Formula  Symmetry  System  experiment  Functional  Result
CsRbTl2Fe2Cr2V2O18P2  P2_1/m, monoclinic  -  -  r²SCAN+U  formation energy per atom -2.19 eV per atom
ZrBe4N4  I4/m, tetragonal  (211) face  -  r²SCAN  specific surface energy 1.46 J m-2
RhCo7  Fm-3m, cubic  (211) face  -  r²SCAN  specific surface energy 2.52 J m-2
V5Mg9CaO15  Cm, monoclinic  -  -  r²SCAN+U  formation energy per atom -2.73 eV per atom
Ag2TaNbTe5  P1  -  -  r²SCAN+rVV10  net magnetization 0.00 Bohr magnetons per atom
ZrLa2CaSe6  P2_1/c, monoclinic  -  -  r²SCAN  crystallographic density Dx 5.48 g cm⁻³; signed distance to the hull of all other phases (positive above) 43 meV/atom; cohesive energy Ec 5.17 eV per atom
VNbS3  P-3c1, trigonal  -  -  r²SCAN+rVV10  net magnetization 0.07 Bohr magnetons per atom
MnFeO2(OH)  P-3m1  -  -  r²SCAN+U+rVV10  formation energy per atom -1.62 eV per atom
ZnCrP2  P6_3/mmc, hexagonal  -  -  r²SCAN  shear elastic modulus 47 GPa; tensile modulus 121 GPa
IrSn2O6  Pmn2_1, orthorhombic  -  -  r²SCAN+rVV10  crystallographic density Dx 8.41 g cm⁻³; signed distance to the hull of all other phases (positive above) 31 meV/atom; cohesive energy Ec 5.11 eV per atom; electronic density of states at the Fermi level N(EF) 0.17 per eV per atom
Ni3WP4  C2/m, monoclinic  -  -  r²SCAN+rVV10  net magnetization 0.00 Bohr magnetons per atom
Cu3Ti3Sb4  P4/mmm, tetragonal  -  -  r²SCAN+rVV10  formation energy per atom -0.06 eV per atom
Y2NiSiO6  Cmc21  -  -  r²SCAN+U  crystallographic density Dx 4.42 g cm⁻³; signed distance to the hull of all other phases (positive above) 149 meV/atom
Ru2CuOI6  Pc, monoclinic  -  -  r²SCAN+rVV10  V/N 28.9 Å³/atom
Sn2MgBaSe6  P2_1/c, monoclinic  -  -  r²SCAN+rVV10  net magnetization 0.00 Bohr magnetons per atom
Be2ZnTe3  P3_1, trigonal  -  -  r²SCAN+rVV10  computed minimum direct energy gap 2.70 eV
Mo3CaP  P-6m2, hexagonal  -  -  r²SCAN  crystallographic density Dx 6.28 g cm⁻³; signed distance to the hull of all other phases (positive above) 106 meV/atom; cohesive energy Ec 4.91 eV per atom; electronic density of states at the Fermi level N(EF) 0.42 per eV per atom
keutschite (Cu2AgAsS4)  -  -  -  r²SCAN+rVV10  net magnetization 0.00 Bohr magnetons per atom
RhAu3Sb2  P21/m  -  -  r²SCAN+rVV10  computed energy band gap 0.00 eV
Cu3FeGaRh3O9  P3m1  -  -  r²SCAN+U  V/N 11.4 Å³/atom
SiP2O7  P63/m  -  -  HSE06  computed energy band gap 8.19 eV
ZnMn2Sr2As2O2  I4/mmm, tetragonal  (105) face  -  r²SCAN  specific surface energy 0.82 J m-2
TcMo3C2  P2_1, monoclinic  -  -  r²SCAN  shear elastic modulus 140.1 GPa; tensile modulus 366 GPa
LiInTe2  Pna21  light: 520, lifetime: 1, gap: HSE06, bands: semilocal  LiInTe2 (chalcopyrite, I-42d): band gap 1.46 eV  HSE06, with r²SCAN's spin-orbit correction  computed bandgap of the PV cell absorber 2.08 eV